Computed values

compound	symmetry	system	theory	result
GaYLaSi	Amm2, no. 38	-	SCAN	near-Fermi-level density of states (DOS, window half-width ≈ 0.2 eV) 0.742 states/eV per atom; mean Fermi speed 2.831 10⁵ m/s
InZrHf	P4/nmm, no. 129	biaxially strained by -2.4% in the (110) plane	r2SCAN+SOC	near-Fermi-level density of states (DOS, window half-width ≈ 0.2 eV) 0.778 states/eV per atom